Calculated properties

r²SCAN gives TaVNiPt [Pmmm] a principal component of the electric field gradient at the platinum site of -13.6 ×10²¹ V/m² and a ηQ(Pt) of 0.23. r²SCAN+U predicts that Cr2YBaO8 [C2, No. 5] has a magnetic moment of 0.1 Bohr magnetons per atom. r²SCAN gives Au2AgCu2 [P4/mbm, No. 127] a principal component of the electric field gradient at the gold site of 13.8 ×10²¹ V/m², a ηQ(Au) of 0.99, an Au NQCC (absolute value) of 182 MHz and a highest zero-field quadrupole resonance frequency of the Au nuclei of 105 MHz. r²SCAN+SOC gives electron carriers in ScBi3Se6 [P21/m, No. 11] (remark: The undoped crystal's own electrons and holes change the coefficient by 10 μV/K or more up to 10¹⁹ per cm³ at 600 K and up to 10¹⁹ at 900 K, and the second set's often at heavier doping and lower temperature too. Those values hang on the gap, and on giving electrons and holes the same relaxation time. r2SCAN usually makes a gap too narrow. HSE06 gives these bands a gap of 0.56 eV) a thermopower at 900 K for a doping level of 1e+21 cm⁻³ of -34 μV/K. r²SCAN with HSE06 band edges gives Ti_i in SnTiO4 [Cm, No. 8] (remark: further charges may be stable) a transition level (4+/3+) below Ec of 0.85 eV. HSE06+SOC predicts that hole transport in SC16 GaAs has a thermopower at 900 K for a doping level of 1e+18 cm⁻³ of -61 μV/K, a thermopower at 900 K for a doping level of 1e+19 cm⁻³ of 28 μV/K, a thermopower at 900 K for a doping level of 1e+20 cm⁻³ of 190 μV/K and a thermopower at 900 K for a doping level of 1e+21 cm⁻³ of 83 μV/K. r²SCAN gives Sn2AuSr [P21/m, No. 11] an Au NQCC (absolute value) of 129 MHz and a highest zero-field quadrupole resonance frequency of the Au nuclei of 64.6 MHz. r²SCAN predicts that MoMn2 [Fd-3m] (remark: The state that began with all its spins parallel has moments of quite other sizes, and lies 190 meV per spin above this order in r2SCAN, which is far less than in the model. So its spins don't follow the model, and none of these values can be relied on) has a Curie-Weiss temperature θCW of -2710 K. r²SCAN+rVV10 predicts that Cu(111) on BaO-ended BaTiO3(001) (cubic perovskite structure) has a separation between the metal and substrate slabs of 3.27 Å. r²SCAN gives In4Au2Mg5 [Pbam, No. 55] a principal component of the electric field gradient at the gold site of -10.4 ×10²¹ V/m², a ηQ(Au) of 0.94, an Au NQCC (absolute value) of 137 MHz and a highest zero-field quadrupole resonance frequency of the Au nuclei of 78.0 MHz. r²SCAN+rVV10 with HSE06 band edges predicts that Fm-3m PbSe(110) on Pnma MoO3(100) (remark: this method missed its lab check) has a conduction-band edge of PbSe above that of MoO3 of 0.05 eV. r²SCAN+rVV10 predicts that AuTe2F [Cm, No. 8] has a principal component of the electric field gradient at the gold site of 31.1 ×10²¹ V/m², a ηQ(Au) of 0.24, an Au NQCC (absolute value) of 411 MHz and a highest zero-field quadrupole resonance frequency of the Au nuclei of 207 MHz. r²SCAN with HSE06 band edges predicts that Ta on Bi's site in Bi3TaO7 [P-1] (site 2i at 0.49 0.01 0.76, in the growth that favours it most) has a formation energy (EF = Eg/2) of 0.45 eV. HSE predicts that Hg3KRb2F12 [P-1, No. 2] has a computed E_gap of 1.5 eV. r²SCAN gives Ga2La4N [C2/m, No. 12] a volume dependence of the magnetic moment, ∂ln m/∂ln V of 1.80. r²SCAN gives Sn3In4 [R-3m, No. 166] a ΔE_hull of 85 meV/atom. HSE06+SOC predicts that the In0.0625Ga0.9375P0.5625Sb0.4375–In0.5Al0.3125Ga0.1875P heterointerface, coherently strained to (001)-oriented GaAs (remark: the electron barrier from the first layer into the second and hole barrier from the first layer into the second missed their lab checks) has a conduction-band edge of In0.5Al0.3125Ga0.1875P above that of In0.0625Ga0.9375P0.5625Sb0.4375 of -0.017 eV. HSE06+SOC predicts that SnCdCuAgSe4 [I-4, No. 82] has an intrinsic a-axis conductivity normalised by the relaxation time τ at room temperature of 1.9e-05 ×10¹⁸ per Ω m s, an intrinsic a-axis conductivity normalised by the relaxation time τ at 600 K of 0.014 ×10¹⁸ per Ω m s, an intrinsic a-axis conductivity normalised by the relaxation time τ at 900 K of 0.17 ×10¹⁸ per Ω m s, an intrinsic electrical conductivity in the c direction divided by the relaxation time at room temperature of 1.5e-05 ×10¹⁸ per Ω m s, an intrinsic electrical conductivity in the c direction divided by the relaxation time at 600 K of 0.012 ×10¹⁸ per Ω m s and an intrinsic electrical conductivity in the c direction divided by the relaxation time at 900 K of 0.14 ×10¹⁸ per Ω m s. r²SCAN with HSE06 band edges predicts that Co_W in WLa6O12 [R-3, No. 148] has an unpaired electron count at charge 0 of 3. HSE gives CoCu2DyRa2O7 [Pmmm, No. 47] (remark: 4f levels left out) a computed E_gap of 1.7 eV. r²SCAN with HSE06 band edges gives Al_Sc in AlScLa2O6 [P21/c, No. 14] a double donor level (2+/+) above Ev of 0.42 eV. r²SCAN with HSE06 band edges gives O_i in barytocalcite BaCaC2O6 (remark: further charges may be stable) a transition level (0/2−) above Ev of 2.39 eV and a transition level (0/2−) below Ec of 4.34 eV. r²SCAN+rVV10 with HSE06 band edges gives the Pd(100)–monolayer PbI2 interface (remark: the sheet didn't stay whole; this method failed a lab check: a barrier's change between two contacts, against spectra) an n-SBH of 0.833 eV. r²SCAN predicts that V2O5 [Cc, No. 9] (at 300 K) has a phonon thermal conductivity (κph) of 2.4 W/m·K, a lattice thermal conductivity κl in the absence of isotopic disorder of 2.4 W/m·K, a lattice contribution to the thermal conductivity with 100 nm grains of 2.1 W/m·K, a lattice component of thermal diffusivity of 1.1 mm²/s, a CV of 2.21 MJ/(m³ K) and a heat-capacity-weighted anharmonic linewidth-to-frequency ratio in percent of 4.0. Experiment gives V2O5 (Pmmn) a thermal conductivity of 4.4 W/(m K) (298 K).